Simulation summary

Q: What does vdW-DF-cx give for monoclinic CoGaNa2O4(0 1 0) surface (C2/m) (d_slab = 7.3 Å)?
A: The electron affinity (EA) is 3.1 eV.

Task: estimate the DFT-r2SCAN result for trigonal GaInP2(11-20) surface (P3m1) (d_slab = 10.0 Å).
Answer: electron affinity (EA) 3.8 eV

Task: estimate the DFT-r2SCAN result for monoclinic ClKO3(0 1 0) surface (d_slab = 5.6 Å).
Answer: electron affinity (EA) 1.0 eV

Q: What does DFT-PBEsol give for w-BN(11-20) surface (P6_3mc) (d_slab = 11.5 Å)?
A: The electron affinity (EA) is 2.8 eV.
In experiments on BN (cubic, F-43m), the electron affinity is -0.3 eV.

Task: estimate the DFT (LDA) result for tetragonal Al2As3In(1 0 0) surface (I-4m2) (d_slab = 8.2 Å).
Answer: electron affinity (EA) 4.4 eV

Q: What does DFT-PBEsol give for tetragonal Ge5Sn(1 0 0) surface (I-4m2) (6.2-Å-thick slab passivated with hydrogen)?
A: The electron affinity (EA) is 3.6 eV.

Task: estimate the PBEsol+D3 result for monoclinic As3Ga5P2(0 1 0) surface (Cm) (d_slab = 5.9 Å).
Answer: electron affinity (EA) 5.0 eV

Q: What does DFT-PBE give for 2H-AlP(10-10) surface (d_slab = 13.4 Å)?
A: The electron affinity (EA) is 4.0 eV.

Q: What does PBEsol+D3(BJ) give for orthorhombic S2SeZn3(0 1 0) surface (Imm2) (d_slab = 17.3 Å)?
A: The electron affinity (EA) is 3.9 eV.

Task: estimate the DFT-PBEsol result for rhombohedral AuGaSeTe(11-20) surface (R3m) (d_slab = 4.3 Å).
Answer: electron affinity (EA) 3.8 eV

Task: estimate the DFT-PBE result for the (010) surface of GeSiO4 (P21212) (7.0 Å film).
Answer: electron affinity (EA) 4.5 eV

Task: estimate the PBEsol+D3 result for the (11-20) surface of Cd2Zn2S3Te (P3m1) (10.1 Å film).
Answer: electron affinity (EA) 4.0 eV

Task: estimate the DFT-PBEsol result for an atomically thin sheet of SeSn.
Answer: electron affinity (EA) 3.5 eV

Task: estimate the PW91 result for thortveitite-type O7V2Zn2(1 1 0) surface (d_slab = 5.0 Å).
Answer: electron affinity (EA) 4.9 eV

Task: estimate the SCAN result for an atomically thin sheet of monoclinic AsCl2PSn2 (Pm) (2-layer) (remark: doubtful).
Answer: electron affinity (EA) 4.1 eV

Task: estimate the PBE+D3 result for an atomically thin sheet of Ga6SSe2Te3 (remark: doubtful).
Answer: electron affinity (EA) 3.9 eV